First-principles data

Task: estimate the SevenNet-0 (machine-learned potential) result for β-dialuminium titanium pentaoxide (Cmcm) (+1.2% biaxial strain in the (001) plane).
Answer: strain energy 3.236 meV atom⁻¹ and average in-plane normal stress (+ tensile, − compressive) 4.072 GPa

Q: What does HSE06+D3 give for C10H8I2N2Pt (C2/c) (at 1.5 GPa) (remark: doubtful)?
A: The harmonic mean of the directional hole effective masses is 2.385 mₑ.